formula; symmetry; system; method; remark; result
Cd3BeSe4; No. 215; Tl substitutional on Cd, 1 of 12 replaced; PBEsol+D3(BJ); doubtful: it includes the strain energy of another functional's geometry; substitution energy 1.37 eV
SO3; No. 14; Sb substitutional on S, dopant: Sb, 12.5%; rVV10; -; "net spin magnetisation per cell 1 μ_B; largest local spin magnetic moment μ_spin 0.465 μ_B"
Pb5S2Se2Te; No. 8; In substitutional on Pb (next to 3 S and 3 Se), 1 of 15 replaced; vdW-DF2; -; "calculated largest E_g near the Fermi energy 0.535 eV; calculated HOMO-LUMO energy gap ΔE_HL 0.000 eV"
Ti2Cd; C2/m; -; optB88-vdW; -; calculated bandgap energy 0.00 eV
Zn2Al2Au2Sc3; No. 8; -; MACE-MPA-0 (machine-learned potential); -; formation enthalpy -0.59 eV/atom
Mo2CuZnO8; No. 2; -; DFT (r2SCAN); -; calculated bandgap energy 0.87 eV
GeSi8C; No. 160; P substitutional on Si (site 1 of 8), 1 of 32 replaced; HSE12s; -; mean density of states in a window of roughly ±0.4 eV centred on E_F 0.057 states/eV per atom
YScZnIn; F-43m; neutral Y-on-Zn antisite, 32-atom cell; HSE12; -; mean density of states in a window of roughly ±0.4 eV centred on E_F 0.623 states/eV per atom
LiRbBr2; No. 71; (100) facet, 10.7 Å thick; r2SCAN+D3(BJ); -; EA 1.44 eV
SrCa2Ga2; I4/mmm; -; DFT (PBEsol); without LO-TO splitting; maximum zone-center phonon frequency (no LO-TO splitting) 216 cm^-1
In4BaGe2; No. 136; -; optB88-vdW; doubtful: it includes the strain energy of another functional's geometry; formation enthalpy -0.23 eV/atom
Heusler FeCo2Si; -; Li substitutional on Si, 1 of 8 replaced; vdW-DF2; -; substitution energy -0.32 eV
PbMg4P2As2; No. 123; neutral Pb self-interstitial, relative to the pure elements, supercell of 36 atoms; MACE-MPA-0 (machine-learned potential); -; E_f 2.12 eV
In4PdLa; No. 63; (110) facet, 8.8 Å thick; hybrid DFT (HSE06); -; workfunction 3.58 eV
Mn3ZnO7; No. 148; Cd substitutional on Zn, 1 of 4 replaced; r2SCAN0; not the ground state; "calculated largest E_g near the Fermi energy 4.605 eV; calculated HOMO-LUMO energy gap ΔE_HL 4.605 eV; net spin magnetisation per cell 36 μ_B; largest local spin magnetic moment μ_spin 2.769 μ_B"
SnTl2F2Br4; No. 12; -; rev-vdW-DF2; -; formation enthalpy -1.43 eV/atom
CaRu4Sn6; I-42m; -; r2SCAN+SOC; -; mean atomic volume 21.2 Å³ per atom
Sn2NiPd; No. 164; -; HSE12s; -; "mean density of states in a window of roughly ±0.2 eV centred on E_F 0.414 states/eV per atom; mean Fermi velocity ⟨v_F⟩ 9.300 10⁵ m/s"
KHSe3; No. 2; (100) facet, 6.3 Å thick; HISS; -; IP 5.41 eV
Al2Ag2Co; No. 107; (100) facet, 11.8 Å thick; r2SCAN+rVV10; -; magnetization M 0.22 μB/atom
Al3GaB4N8; No. 8; P substitutional on N (site 3 of 8), 1 of 16 replaced; DFT (r2SCAN); -; "unit-cell parameter a 19.63 Å; length of lattice vector b 2.891 Å; unit-cell edge length c 5.065 Å; average bond length at the dopant site (2 nearest neighbors) 1.796 Å; per-atom volume change ΔV/V_0 5.640 %"
L12 Ni3Pt; -; Nb substitutional on Pt, 1 of 8 replaced; PET-OMat-S (machine-learned potential); -; substitution energy -0.48 eV
AlBNP; No. 156; (11-20) facet, 7.9 Å thick; DFT (LDA); doubtful: it includes the strain energy of another functional's geometry; specific surface energy 1.64 J/m^2
CuAuBa2; No. 26; neutral Ba-site vacancy (next to 4 Au and 3 Cu), relative to the pure elements, supercell of 32 atoms; DFT (LDA); doubtful: it includes the strain energy of another functional's geometry; E_f 2.98 eV